First-principles data

r2SCAN molecular dynamics run on Si(100)-2×1 fully covered by H-Si-Si-H dimers, one impact of a neutral 50 eV Ar atom, incident at 55° from the normal, on a line that passes 1.07 Å from H 1.4 Å above the top and 1.85 Å from Si at the top, slab at 0 K, depths below the host's highest atom, negative above it (remark: one trajectory, not a mean) finished: depth of the projectile at t = 0.8 fs = -3.02 Å, depth of the projectile at t = 5 fs = -2.65 Å, depth of the projectile at t = 9.2 fs = -2.27 Å, depth of the projectile at t = 13.5 fs = -1.90 Å, depth of the projectile at t = 18.2 fs = -1.51 Å, depth of the projectile at t = 23.1 fs = -1.11 Å
PBEsol on r2SCAN geometries run on divanadium nitride (P-31m, trigonal), Cr diffusing interstitially (remark: not checked against measurements) finished: migration barrier within the (001) plane = 1.19 eV, activation energy for migration in three dimensions = 1.51 eV, solution energy at the highest saddle point, relative to bulk Cr = 5.65 eV
r2SCAN meta-GGA run on a-InGaZnO (In:Ga:Zn = 3:2:1), Ga atom (bonded to 4 O; 3.23 Å from the defect) at interstitial H (charge -1; as H on metal; nearest metals Ga at 1.6 Å, Zn at 1.8 Å, Ga at 2.9 Å, Ga at 3.2 Å and In at 3.4 Å) (remark: such values missed their lab check; a learned potential made the glass; usually not the lowest form at this charge) finished: ⁷¹Ga quadrupole coupling C_Q (eQV_zz/h) = -21.3 MHz, quadrupole asymmetry parameter η = 0.09
r2SCAN meta-GGA run on a-InGaZnO (In:Ga:Zn = 2:3:1), O atom (bonded to 1 In, 1 Ga and 1 Zn; 2.63 Å from the defect) at an O vacancy with one H 2.6 Å away (charge -1; as H on metal; the missing O was bonded to 3 In; the metals nearest to the vacant site are In at 1.5 Å, In at 2.0 Å, In at 2.3 Å, Ga at 3.1 Å and Zn at 3.2 Å) (remark: such values missed their lab check; a learned potential made the glass; metals trap two of the electrons, and in HSE06 such forms are almost never as stable as charge +1) finished: C_Q (e²qQ/h) of ¹⁷O = 5.57 MHz, quadrupole asymmetry parameter η = 0.48
r2SCAN + one-dimensional multiphonon theory with HSE06 coupling run on ordered Hf0.5Zr0.5O2 (Pc, monoclinic), F_O defect, 1Hf+2Zr-coordinated O site (mean 2.11 Å), net spin polarization 1 μB in the 0 charge state and 0 μB in the -1 charge state (remark: one charge would lose its carrier to a band; the carrier changes its orbital on the way; from an extrapolated curve; such values missed their lab check badly, and real capture can be far faster) finished: direct MPE electron capture cross section at room temperature (initial charge 0) = 6.6e-20 cm²
optB88-vdW//rev-vdW-DF2 run on H2O2* dissociation to 2 OH* on the Mo(110) surface covered with 12.5 CO per nm², surface cell area 1.12 nm² (remark: the same calculation in rev-vdW-DF2 missed its lab check on clean surfaces' barriers; no saddle was found on the path) finished: peak energy of the proposed reaction pathway with respect to the adsorbed reactant = 0.00 eV, proposed-path E_max relative to infinitely separated product adsorbates = 4.66 eV
r2SCAN on HSE06 geometries run on HfO2 (Pca21), Ti on Hf's site next to a vacancy of O, charge -1, spin 1/2, on the O site with 4 Hf at a mean 2.18 Å, about C1 symmetry, nucleus: O with 1 Ti at 2.09 Å and 3 Hf at 2.15 to 2.27 Å, 2.09 Å from the atom with the most spin (remark: the electron may be partly the host's own; the sign means little, as η is near 1) finished: e²qQ/h for ¹⁷O = 1.02 MHz
r2SCAN+rVV10 run on GaN(0001), 3/4 OH- and 1/4 H2O-terminated at the surface Ga atoms, reaction O-H* + InMe3 → O-InMe2* + CH4 (first ligand exchange), 1.05 nm² surface cell (remark: not checked against measurements; other bonds change too; the polar slab has an unscreened field) finished: reactant adsorption energy (negative if bound) = -0.97 eV, energy of reaction between isolated reactants and isolated products = -2.17 eV, product-complex energy relative to the separated reactants (products adsorbed, not yet desorbed) = -2.38 eV, ΔE_des of the gaseous product = 0.21 eV